First-principles data

rhombohedral Ba₅PrCoHf₅O₁₈ in R3
functional: r2SCAN+rVV10
remark: 4f levels left out
calculated band gap: 2.37 eV

tetragonal KPb₂MgZnV₃O₁₂ in I4₁/a
functional: r2SCAN+U
calculated band gap: 2.87 eV

double perovskite Sr2AlTaO6 in Fm-3m
functional: DD-RSH-CAM with spin-orbit coupling
calculated band gap: 6.48 eV

monoclinic NaGe₂Br₅ in C2
functional: DD-RSH-CAM with spin-orbit coupling
calculated band gap: 3.39 eV

triclinic Rb₄LiSn₈TeI₃Cl₁₆ in P1
functional: HSEsol
calculated band gap: 2.89 eV

tetragonal Tl₂BaSnTe₄ in I4̄2m
functional: DFT-HSE06
calculated band gap: 0.84 eV

hexagonal LiMg₆Ga₃ in P6₃mc
functional: DFT-PBEsol
calculated band gap: 0.00 eV

trigonal PtSn₂S₆ in P3̄1m
functional: HSE06+D3
calculated band gap: 2.15 eV

rhombohedral MgHfS₃ in R3̄
functional: DFT-HSE06
calculated band gap: 2.73 eV

rhombohedral ordered Mg₀.₅Zn₀.₅Te₀.₅Se₀.₅ in R3m
functional: DFT-HSE06
calculated band gap: 2.54 eV

tetragonal Cu₆AsSe in P4mm
functional: r2SCAN+D4
calculated band gap: 0.00 eV

BeGeS2Cl2 in I-42d
functional: DFT-HSE06
calculated band gap: 3.77 eV

InAl4Bi2Sb3 in C2
functional: HSE06+D3
calculated band gap: 1.39 eV

orthorhombic OF₂ in Aea2
functional: DFT-HSE06
calculated band gap: 5.56 eV

orthorhombic CaPt₃O₆ in Immm
functional: DFT-HSE06
calculated band gap: 0.58 eV

Li2GeS3 in Cmc21
functional: DFT-r2SCAN
calculated band gap: 2.80 eV

BiSbB6O12 in P2
functional: r2SCANh
calculated band gap: 5.10 eV

Zn3Se2Cl2 in P-4m2
functional: DFT-HSE06
calculated band gap: 3.20 eV

trigonal Ti₂VMo₂C₄ in P3̄m1
functional: DFT-PBEsol
calculated band gap: 0.00 eV

triclinic LiW₂O₄I₂Br₃ in P1̄
functional: r2SCAN+rVV10
calculated band gap: 0.25 eV

tetragonal AuHgCd in I4mm
functional: r2SCAN+rVV10
calculated band gap: 0.00 eV

monoclinic Cs₂TeSeS in Cc
functional: r2SCAN+rVV10
calculated band gap: 1.28 eV

tetragonal Cs₂(NO₃)(N₃) in P4̄2₁m
functional: r2SCAN+rVV10
calculated band gap: 2.73 eV

orthorhombic Hg(NH₂)Cl in Pmma
functional: DFT-HSE06
calculated band gap: 3.88 eV